Formula; Symmetry; Functional; Result
AgBaBiS3; P21/m; r²SCAN+rVV10; "density of states effective mass for electrons 0.95 m_0; effective DOS Nc (T = 300 K) 2.3e+19 cm^-3; gap to the next-higher conduction band 0.45 eV; effective hole mass 1.6 m_0; mdh* 4.0 m_0; effective density of states for holes at T = 300 K 2e+20 cm^-3"
Br6CdLiSc; P-31c; r²SCAN+rVV10; "density of states effective mass for electrons 12 m_0; effective DOS Nc (T = 300 K) 1e+21 cm^-3; gap to the next-higher conduction band 0.00 eV; effective hole mass 2.4 m_0; mdh* 3.2 m_0; effective density of states for holes at T = 300 K 1.4e+20 cm^-3"
CaNiPdO4; Imma; r²SCAN+U; "density of states effective mass for electrons 4.6 m_0; effective DOS Nc (T = 300 K) 2.4e+20 cm^-3; ΔE to next CB (same spin) 0.00 eV; effective hole mass 2.1 m_0; mdh* 7.6 m_0; effective density of states for holes at T = 300 K 5.2e+20 cm^-3"
HfPbRb2Te4; P2/m; r²SCAN+rVV10; "density of states effective mass for electrons 1.9 m_0; effective DOS Nc (T = 300 K) 6.4e+19 cm^-3; gap to the next-higher conduction band 0.99 eV; effective hole mass 0.47 m_0; mdh* 0.64 m_0; effective density of states for holes at T = 300 K 1.3e+19 cm^-3"
Ag2S2SeTe; Cc; r²SCAN; "density of states effective mass for electrons 0.78 m_0; effective DOS Nc (T = 300 K) 1.7e+19 cm^-3; gap to the next-higher conduction band 0.21 eV; effective hole mass 1.3 m_0; mdh* 1.6 m_0; effective density of states for holes at T = 300 K 4.9e+19 cm^-3"
B10GdLa2O19; C2; r²SCAN; "density of states effective mass for electrons 35 m_0; effective DOS Nc (T = 300 K) 5.3e+21 cm^-3; ΔE to next CB (same spin) 0.00 eV; energy distance to the bottom of the conduction band of opposite spin 1.01 eV; effective hole mass 23 m_0; mdh* 11 m_0"
Sr2ZnBiN; P21/m; r²SCAN+rVV10; "density of states effective mass for electrons 2.1 m_0; effective DOS Nc (T = 300 K) 7.6e+19 cm^-3; gap to the next-higher conduction band 0.00 eV; effective hole mass 0.15 m_0; mdh* 0.35 m_0; effective density of states for holes at T = 300 K 5.2e+18 cm^-3"
Rb2PbThSe4; P2/m; r²SCAN+rVV10; "density of states effective mass for electrons 1.3 m_0; effective DOS Nc (T = 300 K) 3.6e+19 cm^-3; gap to the next-higher conduction band 0.49 eV; effective hole mass 0.78 m_0; mdh* 0.92 m_0; effective density of states for holes at T = 300 K 2.2e+19 cm^-3"
C10H11NO4; P-1; r²SCAN+rVV10; "density of states effective mass for electrons 15 m_0; effective DOS Nc (T = 300 K) 1.4e+21 cm^-3; gap to the next-higher conduction band 0.00 eV; effective hole mass 24 m_0; mdh* 17 m_0; effective density of states for holes at T = 300 K 1.7e+21 cm^-3"
MnNpO8Y2; C2/m; r²SCAN; "density of states effective mass for electrons 29 m_0; effective DOS Nc (T = 300 K) 3.9e+21 cm^-3; ΔE to next CB (same spin) 0.03 eV; effective hole mass 5.4 m_0; mdh* 8.4 m_0; effective density of states for holes at T = 300 K 6.1e+20 cm^-3"
CsRbZnSn; P21/m; r²SCAN; "density of states effective mass for electrons 1.3 m_0; effective DOS Nc (T = 300 K) 3.8e+19 cm^-3; gap to the next-higher conduction band 0.49 eV; effective hole mass 1.9 m_0; mdh* 3.8 m_0; effective density of states for holes at T = 300 K 1.9e+20 cm^-3"
lithium tetracyanoborate; P-43m; r²SCAN; "density of states effective mass for electrons 8.9 m_0; effective DOS Nc (T = 300 K) 6.7e+20 cm^-3; gap to the next-higher conduction band 0.00 eV; effective hole mass 6.8 m_0; mdh* 21 m_0; effective density of states for holes at T = 300 K 2.4e+21 cm^-3"
CCl12Ti6; P1; r²SCAN+U; "density of states effective mass for electrons 10 m_0; effective DOS Nc (T = 300 K) 8.1e+20 cm^-3; ΔE to next CB (same spin) 0.03 eV; energy distance to the bottom of the conduction band of opposite spin 0.05 eV; effective hole mass 26 m_0; mdh* 12 m_0"
lutetium calcium oxyborate; Cm; r²SCAN; "density of states effective mass for electrons 0.63 m_0; effective DOS Nc (T = 300 K) 1.3e+19 cm^-3; gap to the next-higher conduction band 0.82 eV; effective hole mass 6.1 m_0; mdh* 8.7 m_0; effective density of states for holes at T = 300 K 6.4e+20 cm^-3"
Cr2MgO8P2; P-1; r²SCAN+U; "density of states effective mass for electrons 14 m_0; effective DOS Nc (T = 300 K) 1.3e+21 cm^-3; ΔE to next CB (same spin) 0.09 eV; mdh* 15 m_0; effective density of states for holes at T = 300 K 1.4e+21 cm^-3; valence-band separation Ev1 − Ev2 within the VBM spin channel 0.00 eV"
Hg4Se6Si; Cc; r²SCAN+rVV10; "density of states effective mass for electrons 0.088 m_0; effective DOS Nc (T = 300 K) 6.5e+17 cm^-3; gap to the next-higher conduction band 1.34 eV; effective hole mass 0.92 m_0; mdh* 1.3 m_0; effective density of states for holes at T = 300 K 3.6e+19 cm^-3"
Ca2V2O7; P-1; r²SCAN; "density of states effective mass for electrons 26 m_0; effective DOS Nc (T = 300 K) 3.2e+21 cm^-3; gap to the next-higher conduction band 0.05 eV; effective hole mass 8.1 m_0; mdh* 6.2 m_0; effective density of states for holes at T = 300 K 3.9e+20 cm^-3"
FrK2Sc(PO4)2; P-3m1; r²SCAN; "density of states effective mass for electrons 1.8 m_0; effective DOS Nc (T = 300 K) 5.8e+19 cm^-3; gap to the next-higher conduction band 0.21 eV; effective hole mass 3.9 m_0; mdh* 8.4 m_0; effective density of states for holes at T = 300 K 6.1e+20 cm^-3"
K2Tc3Se6; C2/c; r²SCAN; "density of states effective mass for electrons 24 m_0; effective DOS Nc (T = 300 K) 2.9e+21 cm^-3; gap to the next-higher conduction band 0.00 eV; effective hole mass 1.9 m_0; mdh* 3.4 m_0; effective density of states for holes at T = 300 K 1.6e+20 cm^-3"
BiI5K2O15; Aem2; r²SCAN; "density of states effective mass for electrons 2.7 m_0; effective DOS Nc (T = 300 K) 1.1e+20 cm^-3; gap to the next-higher conduction band 0.00 eV; effective hole mass 2.8 m_0; mdh* 2.7 m_0; effective density of states for holes at T = 300 K 1.1e+20 cm^-3"
barium triselenide; Cmcm; r²SCAN+rVV10; "density of states effective mass for electrons 0.25 m_0; effective DOS Nc (T = 300 K) 3.1e+18 cm^-3; gap to the next-higher conduction band 0.70 eV; effective hole mass 0.40 m_0; mdh* 0.53 m_0; effective density of states for holes at T = 300 K 9.7e+18 cm^-3"
AtNaO3; Pnma; r²SCAN; "density of states effective mass for electrons 4.1 m_0; effective DOS Nc (T = 300 K) 2.1e+20 cm^-3; gap to the next-higher conduction band 0.00 eV; effective hole mass 4.9 m_0; mdh* 5.2 m_0; effective density of states for holes at T = 300 K 2.9e+20 cm^-3"
LiNaS4Sb2; C2; r²SCAN; "density of states effective mass for electrons 1.2 m_0; effective DOS Nc (T = 300 K) 3.4e+19 cm^-3; gap to the next-higher conduction band 0.05 eV; effective hole mass 0.34 m_0; mdh* 0.36 m_0; effective density of states for holes at T = 300 K 5.3e+18 cm^-3"
O5PaRbTi; C2/c; r²SCAN; "density of states effective mass for electrons 33 m_0; effective DOS Nc (T = 300 K) 4.8e+21 cm^-3; gap to the next-higher conduction band 0.00 eV; effective hole mass 2.4 m_0; mdh* 3.2 m_0; effective density of states for holes at T = 300 K 1.4e+20 cm^-3"
CuMgCoO4; Imma; r²SCAN+U; "density of states effective mass for electrons 3.1 m_0; effective DOS Nc (T = 300 K) 1.4e+20 cm^-3; ΔE to next CB (same spin) 0.00 eV; effective hole mass 2.3 m_0; mdh* 6.1 m_0; effective density of states for holes at T = 300 K 3.8e+20 cm^-3"
C16H16N2O3; P-1; r²SCAN+rVV10; "density of states effective mass for electrons 6.8 m_0; effective DOS Nc (T = 300 K) 4.5e+20 cm^-3; gap to the next-higher conduction band 0.04 eV; effective hole mass 8.1 m_0; mdh* 6.0 m_0; effective density of states for holes at T = 300 K 3.7e+20 cm^-3"
Cl6NbO4Pr3; P63/m; r²SCAN; "density of states effective mass for electrons 4.2 m_0; effective DOS Nc (T = 300 K) 2.1e+20 cm^-3; gap to the next-higher conduction band 0.00 eV; effective hole mass 4.2 m_0; mdh* 5.6 m_0; effective density of states for holes at T = 300 K 3.4e+20 cm^-3"
C7H4OCl2; P21; r²SCAN+rVV10; "density of states effective mass for electrons 3.7 m_0; effective DOS Nc (T = 300 K) 1.8e+20 cm^-3; gap to the next-higher conduction band 0.00 eV; effective hole mass 3.2 m_0; mdh* 4.4 m_0; effective density of states for holes at T = 300 K 2.3e+20 cm^-3"
Na2ZnH4; Pnma; r²SCAN; "density of states effective mass for electrons 0.73 m_0; effective DOS Nc (T = 300 K) 1.6e+19 cm^-3; gap to the next-higher conduction band 0.39 eV; effective hole mass 2.2 m_0; mdh* 3.4 m_0; effective density of states for holes at T = 300 K 1.6e+20 cm^-3"
PbYbF6; C2/m; r²SCAN; "density of states effective mass for electrons 3.7 m_0; effective DOS Nc (T = 300 K) 1.8e+20 cm^-3; ΔE to next CB (same spin) 0.05 eV; energy distance to the bottom of the conduction band of opposite spin 0.59 eV; effective hole mass 7.4 m_0; mdh* 6.9 m_0"
SrLuCuSe3; Cmcm; r²SCAN; "density of states effective mass for electrons 0.64 m_0; effective DOS Nc (T = 300 K) 1.3e+19 cm^-3; gap to the next-higher conduction band 0.41 eV; effective hole mass 0.79 m_0; mdh* 0.95 m_0; effective density of states for holes at T = 300 K 2.3e+19 cm^-3"
F3ORu; P212121; r²SCAN; "density of states effective mass for electrons 12 m_0; effective DOS Nc (T = 300 K) 9.9e+20 cm^-3; ΔE to next CB (same spin) 0.00 eV; effective hole mass 1.4 m_0; mdh* 5.4 m_0; effective density of states for holes at T = 300 K 3.1e+20 cm^-3"